Task: estimate the r²SCAN+U result for W2CrLiO8 (space group C2/c).
Answer: field gradient Vzz (Li) -0.034 ×10²¹ V/m², field gradient's asymmetry (Li) 0.28, quadrupole coupling size (Li) 0.033 MHz, highest NQR line (Li) 0.017 MHz, field gradient Vzz (Cr) -1.15 ×10²¹ V/m² and field gradient's asymmetry (Cr) 0.27

Task: estimate the DFT-r2SCAN result for Li3CmBi2 (space group P-3m1).
Answer: nearest neighbours (Li–Bi) 2.80 Å, nearest neighbours (Li–Li) 2.91 Å and nearest neighbours (Cm–Bi) 3.27 Å

Q: What does r²SCAN shifted to the HSE06 gap give for Fr3YAs2O8 (space group P-3m1)?
A: The refractive index at 589 nm (across c) is 1.77 and the refractive index at 589 nm (along c) is 1.75.

Q: What does r²SCAN+rVV10 give for La4SiTeSe2 (space group P2/m)?
A: The elastic constant (C44) is 54.6 GPa, the elastic constant (C55) is 53.3 GPa, the elastic constant (C66) is 39.0 GPa, the elastic constant (C15) is -22.7 GPa, the elastic constant (C25) is 22.5 GPa and the elastic constant (C35) is 1.4 GPa.

Q: What does DFT-r2SCAN give for La2RhCuAs2O2 (space group P-4m2)?
A: The mean Bader charge (La) is 2.00 e, the mean Bader charge (Rh) is -0.34 e, the mean Bader charge (Cu) is 0.19 e, the mean Bader charge (As) is -0.58 e and the mean Bader charge (O) is -1.35 e.

Task: estimate the DFT-HSE06 result for WNbBa2N5 (space group Cmc2_1).
Answer: calculated band gap 2.81 eV

Q: What does r²SCAN+U give for NpTl2Cs3Cl9 (space group P-3m1)?
A: The energy above hull is 49 meV/atom and the density is 3.81 g/cm³.

Task: estimate the DFT-r2SCAN result for CuPt9Y2 (space group P4/mmm).
Answer: colour CIELAB (L*) 81, colour CIELAB (a*) -5, colour CIELAB (b*) -2 and colour CIELAB (C*) 6

Task: estimate the r²SCAN+rVV10 result for La4SbSe2S (space group Imma).
Answer: reflectance (450 nm) 25 %, reflectance (550 nm) 22 %, reflectance (633 nm) 15 % and reflectance (650 nm) 14 %

Task: estimate the DFT-r2SCAN result for Ti2ZrSb3 (space group Pmc2_1).
Answer: electrons per atom (filled shells, Sb 5p) 3.7 and band centre from the Fermi level (filled shells, Sb 5p) -2.96 eV

Task: estimate the r²SCAN+U shifted to the HSE06 gap result for BaCaNiF6 (space group P-31c).
Answer: refractive index at 589 nm (across c) 1.47 and refractive index at 589 nm (along c) 1.46

Task: estimate the DFT-r2SCAN result for Ru3HfB (space group Pm-3m).
Answer: interband ε2 (3 eV) 32 and interband ε2 (5 eV) 13

Q: What does DFT-r2SCAN give for Cr3W2Si (space group R-3m)?
A: The reflectance (450 nm) is 54 %, the reflectance (550 nm) is 56 %, the reflectance (633 nm) is 57 % and the reflectance (650 nm) is 57 %.

Task: estimate the DFT-r2SCAN result for Cu3Ag2Au3 (space group Immm).
Answer: unscreened plasma energy of free electrons 7.95 eV, least unscreened plasma energy over polarisations 7.62 eV, plasmonic quality −ε1/ε2 at 633 nm 1.9, sunlight absorbed by an opaque piece 20 %, daylight through a 10 nm film 44 % and width of hyperbolic range 0.00 eV

Task: estimate the r²SCAN+U result for PuRbCl6 (space group P-31c).
Answer: nearest neighbours (Pu–Cl) 2.52 Å and nearest neighbours (Rb–Cl) 3.37 Å

Q: What does r²SCAN+U give for SrCoP2O8 (space group R-3)?
A: The mean Bader charge (Sr) is 1.73 e, the mean Bader charge (Co) is 1.82 e, the mean Bader charge (P) is 3.86 e and the mean Bader charge (O) is -1.41 e.

Task: estimate the r²SCAN+rVV10 result for InCd2CuSe4 (space group Cm).
Answer: states at the Fermi level per eV per atom of its element (Cu 3d) 0.019, states at the Fermi level per eV per atom of its element (Cd 4d) 0.00, states at the Fermi level per eV per atom of its element (In 5s) 0.00, states at the Fermi level per eV per atom of its element (In 5p) 0.00 and states at the Fermi level per eV per atom of its element (Se 4p) 0.005

Task: estimate the r²SCAN+rVV10 result for YLaCa2Te4 (space group P2/m).
Answer: volume 31.4 Å³ per atom

Task: estimate the DFT-HSE06 result for RbSrVCl6 (space group P312).
Answer: calculated band gap 3.05 eV

Task: estimate the DFT-r2SCAN result for Sb-121 Mossbauer data on GaAu8Sb2 (space group C2/m).
Answer: isomer shift against InSb (Sb) -1.91 mm/s, quadrupole coupling (Sb) 3.65 mm/s, field gradient Vzz (Sb) -8.33 ×10²¹ V/m² and field gradient's asymmetry (Sb) 0.00

Task: estimate the DFT-r2SCAN result for Rh2BaO6 (space group P-31m).
Answer: nearest neighbours (Rh–O) 1.94 Å and nearest neighbours (Ba–O) 2.69 Å

Q: What does DFT-r2SCAN give for NbYAsO (space group P4/nmm)?
A: The mean Bader basin volume (Y) is 13.6 Å³, the mean Bader basin volume (Nb) is 17.1 Å³, the mean Bader basin volume (As) is 27.1 Å³ and the mean Bader basin volume (O) is 12.9 Å³.

Task: estimate the DFT-r2SCAN result for Mg2Mn3ScS8 (space group C2/m).
Answer: magnetisation 0.16 T and spin polarisation at Fermi level 40 %

Q: What does r²SCAN+U give for Ba2MgFe2B2P4O18 (space group P1)?
A: The shear modulus is 47.2 GPa, the Young's modulus is 122 GPa, the Poisson ratio is 0.29, the density is 3.99 g/cm³, the hydrostatic bulk modulus is 93.7 GPa and the universal anisotropy index is 0.53.